Calculated properties

[PBEsol] zinc blende gallium monoarsenide, diffusion of interstitial Cl, path: the lowest for long-range travel, charge -1 (remark: the same calculation in r2SCAN missed its lab check): lowest eigenvalue of the saddle-point elastic dipole tensor relative to the orientation-averaged ground state (positive for lattice expansion) = -3.8 eV, middle eigenvalue of ΔP = P_saddle − ⟨P_ground state⟩, with ⟨ ⟩ the average over orientations (positive for lattice expansion) = -1.3 eV, largest principal value of the saddle-point elastic dipole tensor relative to the orientationally averaged ground-state dipole tensor (positive for lattice expansion) = 9.0 eV
[HSE06] monoclinic zirconium oxide in No. 14, diffusion of interstitial Pt, path: the lowest for long-range travel along one line, charge +2 (remark: a rival form or path lies close; not checked against measurements): lowest eigenvalue of the saddle-point elastic dipole tensor relative to the orientation-averaged ground state (positive for lattice expansion) = -1.5 eV, middle eigenvalue of ΔP = P_saddle − ⟨P_ground state⟩, with ⟨ ⟩ the average over orientations (positive for lattice expansion) = 16.1 eV, largest principal value of the saddle-point elastic dipole tensor relative to the orientationally averaged ground-state dipole tensor (positive for lattice expansion) = 19.4 eV
[PBEsol] zircon (ZrSiO₄), diffusion of interstitial Ta, path: the lowest for long-range travel along one line, charge +2 (remark: the supercell may bias an open shell's anisotropy; not checked against measurements): lowest eigenvalue of the saddle-point elastic dipole tensor relative to the orientation-averaged ground state (positive for lattice expansion) = -9.0 eV, middle eigenvalue of ΔP = P_saddle − ⟨P_ground state⟩, with ⟨ ⟩ the average over orientations (positive for lattice expansion) = 2.3 eV, largest principal value of the saddle-point elastic dipole tensor relative to the orientationally averaged ground-state dipole tensor (positive for lattice expansion) = 7.0 eV
[r2SCAN] zinc blende gallium monophosphide in No. 216, diffusion of interstitial Cr, path: the lowest for long-range travel, charge +1 (remark: not checked against measurements): lowest eigenvalue of the saddle-point elastic dipole tensor relative to the orientation-averaged ground state (positive for lattice expansion) = 0.4 eV, middle eigenvalue of ΔP = P_saddle − ⟨P_ground state⟩, with ⟨ ⟩ the average over orientations (positive for lattice expansion) = 4.3 eV, largest principal value of the saddle-point elastic dipole tensor relative to the orientationally averaged ground-state dipole tensor (positive for lattice expansion) = 4.3 eV